Calculations on CoFe3Ni4 in P4/mmm, No. 123 (+4.5% shear strain between [100] and [001]) with SOGGA yield an electronic density of states near the Fermi level (within about 0.2 eV) of 0.756 states/eV per atom, a spin polarization around the Fermi energy of -45.58 % and a maximum site-projected spin moment of 2.524 Bohr magnetons.
Calculations on Ti3ZrNb2GeSi2 in Amm2, No. 38 with HSE yield an electronic density of states near the Fermi level (within about 0.2 eV) of 0.242 states/eV per atom.
With DFT-LDA, we obtain for zinc-blende titanium mononitride an electronic density of states near the Fermi level (within about 0.4 eV) of 0.483 states/eV per atom.
With EAM (force field), we obtain for Ag2Al in Cmmm, No. 65 (+1% uniaxial strain along [010]) (remark: doubtful: it relaxed to a cell whose proportions differ from the given one's by over 8%) a V/N of 17 Å³ per atom.
With r²SCAN, we obtain for MgRu2CoC in P4/mmm, No. 123 a V/N of 12 Å³ per atom.
With MACE-MPA-0 (machine-learned potential), we obtain for Ti2CoPt2Si4 in P-3m1, No. 164 a single-crystal elastic constant C44 of 44.86 GPa, a Hill-averaged Poisson ratio of 0.377, a polycrystalline longitudinal elastic wave velocity vl of 5.534 km/s, a S-wave velocity of the polycrystalline material of 2.463 km/s and a θD^el of 328.1 K.
With r²SCAN, we obtain for Sr2NiPtO6 in P-3m1 a directionally averaged hole effective mass (harmonic mean) of 2.634 m₀.
Experiment gives unstrained MnPd (P4/mmm) an ordered moment of 4.4 μB (for Mn, neutron diffraction). Calculations on B2 MnPd in Pm-3m, No. 221 (+2.4% biaxial strain in the (001) plane, other dimensions held) with HSE (remark: not the ground state) yield an electronic density of states near the Fermi level (within about 0.2 eV) of 0.314 states/eV per atom, a spin polarization around the Fermi energy of -10.70 %, a maximum site-projected spin moment of 4.522 Bohr magnetons and a mean in-plane stress (negative in compression) of 4.582 GPa.
Calculations on Hf6AlGaN2 in Amm2, No. 38 (-0.8% uniaxial strain along [001]) with BEEF-vdW yield a V/N of 17 Å³ per atom.
Calculations on Cd2ZnS2Te in P3m1, No. 156 (+0.75% uniaxial strain along [1-100]) with PET-OMat-S (machine-learned potential) yield a strain energy Es of 0.197 meV/atom and a σ (uniaxial, tension positive) of 0.309 GPa.
Calculations on Lu2NiAl4Si2 in I4/mmm, No. 139 with GGA-PBEsol yield a V/N of 17 Å³ per atom.
With r2SCAN+SOC, we obtain for HfTi3C3Si in R3m, No. 160 an electronic density of states near the Fermi level (within about 0.2 eV) of 0.270 states/eV per atom.
With r²SCAN, we obtain for Ti4GaC2O in P-6m2 a formation enthalpy of -1.4 eV per atom.
Calculations on Sn2LaPt in Cmcm with r2SCAN+SOC (remark: doubtful: it includes the strain energy of another functional's geometry) yield a formation enthalpy of -0.9 eV per atom.
With GGA-PBEsol, we obtain for Nb2AgO6 in P-1 (remark: doubtful: a missing or small moment may come from starting with too little spin, or none) an electronic density of states near the Fermi level (within about 0.2 eV) of 0.286 states/eV per atom.
With SCAN, we obtain for Nb2Co2GaP in I-42d, No. 122 (remark: doubtful: it includes the strain energy of another functional's geometry) a formation enthalpy of -0.6 eV per atom.
Calculations on Au5Ni4 in C2/m, No. 12 with PET-OMat-S (machine-learned potential) yield a VRH shear modulus G of 30.64 GPa, a polycrystalline Young's modulus (Hill) of 86.36 GPa, a Hill-averaged Poisson ratio of 0.409, a polycrystalline longitudinal elastic wave velocity vl of 3.617 km/s, a S-wave velocity of the polycrystalline material of 1.418 km/s and a θD^el of 195.0 K.
Calculations on Cu2Pd5 in C2/m, No. 12 with MACE-MPA-0 (machine-learned potential) yield a VRH shear modulus G of 48.93 GPa, a polycrystalline Young's modulus (Hill) of 132.0 GPa, a Hill-averaged Poisson ratio of 0.349, a polycrystalline longitudinal elastic wave velocity vl of 4.438 km/s, a S-wave velocity of the polycrystalline material of 2.137 km/s and a θD^el of 292.7 K.
With r²SCAN, we obtain for cadmium hexafluorozirconate (CdZrF6) in R-3, No. 148 a formation enthalpy of -3.4 eV per atom.
With GGA-PBEsol, we obtain for Rh3PtCu3 in R3m, No. 160 a formation enthalpy of 0.1 eV per atom.
As measured, Cu2ZnGeS4 (I-42m) has a band gap of 2.25 eV (stannite, 300 K, direct). With HSE03, we obtain for stannite CZGS a calculated direct band gap of 1.547 eV.
With r2SCAN+D3(BJ), we obtain for oxygen (O) in I4/mmm, No. 139 (at 6 GPa) a V/N of 9 Å³ per atom.
Calculations on ScAuSn in P-62m with AM05 (remark: doubtful: it includes the strain energy of another functional's geometry) yield a formation enthalpy of -0.7 eV per atom.
Calculations on calcium squarate (CaC4O4) in I4_1/amd, No. 141 (+1.6% uniaxial strain along [100], other dimensions held) with PBEsol+D3(BJ) yield a calculated VBM–CBM gap of 3.9 eV.
With WC, we obtain for MgCr2Pd9 in I4/mmm (remark: not the ground state) a magnetic moment of 0.4 μB per atom.
With GGA-PBEsol, we obtain for Ta3NbW2Ag2 in Pmm2, No. 25 an electronic density of states near the Fermi level (within about 0.2 eV) of 0.832 states/eV per atom.
With HSE, we obtain for CuAgGa4As2Te4 in C222, No. 21 (at 4 GPa) a V/N of 25 Å³ per atom.
Calculations on Zr6WPd in I4/mmm with r2SCAN+D3(BJ)-ATM yield a formation enthalpy of -0.1 eV per atom.
With optPBE-vdW, we obtain for C6H5BrN2 in P-1, No. 2 a calculated direct band gap of 1.863 eV.
Calculations on SrAl2SnO6 in P4/mmm with r²SCAN yield a V/N of 10 Å³ per atom.
With GGA-PBEsol, we obtain for CdN4H8Cl2 in C2/m, No. 12 a calculated direct band gap of 4.229 eV.
Calculations on B1 cadmium(II) oxide (-0.8% biaxial strain in the (001) plane) with r2SCAN+D4 yield an electronic density of states near the Fermi level (within about 0.2 eV) of 0.040 states/eV per atom.